monoclinic Ag<sub>3</sub>As<sub>2</sub>FeO<sub>8</sub> (C2/m, monoclinic) | r²SCAN+U | density ρ 6.08 g/cc | decomposition energy ΔE<sub>d</sub> (compound minus competing phases) 5 meV/atom
FeSi (Pm-3m) | r²SCAN+rVV10 | cell volume per atom 10.1 Å^3/atom
orthorhombic B<sub>2</sub>Se<sub>4</sub>Sr (Cccm, orthorhombic) | GGA-PBE | net magnetization 0.00 Bohr magnetons per atom
tetragonal Ba<sub>2</sub>F<sub>2</sub>I<sub>3</sub>In (I4/mmm, tetragonal) | r²SCAN | net magnetization 0.00 Bohr magnetons per atom
orthorhombic PReTi (Ima2, orthorhombic) | r²SCAN | net magnetization 0.00 Bohr magnetons per atom
cubic GaSnTa<sub>6</sub> (Pm-3, cubic) | GGA-PBE | cell volume per atom 18.2 Å^3/atom
Cs3KBeSe3 (P31c) | r²SCAN+rVV10 | cell volume per atom 35.8 Å^3/atom
monoclinic (H<sub>3</sub>O)Cl·H<sub>2</sub>O (Pm, monoclinic) | HSE | calculated lowest direct bandgap 6.57 eV
As2S3 (P63cm) | r²SCAN+rVV10 | E<sub>form</sub> -0.15 eV atom⁻¹; vs experiment: As2S3 (orpiment, P21/c): formation enthalpy = -88.7 kJ/mol (single crystal, 298 K)
trigonal Al<sub>2</sub>Ni<sub>3</sub>Ta (P-3m1, trigonal) | r²SCAN | cell volume per atom 12.7 Å^3/atom
tetragonal Co<sub>3</sub>Fe<sub>3</sub>Si<sub>2</sub> (P-4m2, tetragonal), transition: Curie | PBE linear response, mean field | Curie temperature T<sub>C</sub> in the mean-field approximation (linear-response method) 1679 K
tetragonal KO<sub>4</sub>Pt<sub>2</sub> (I4<sub>1</sub>/a, tetragonal) | r²SCAN | density ρ 7.83 g/cc | cohesive energy E<sub>c</sub> 4.20 eV atom⁻¹ | DOS at the Fermi level 0.60 per eV per atom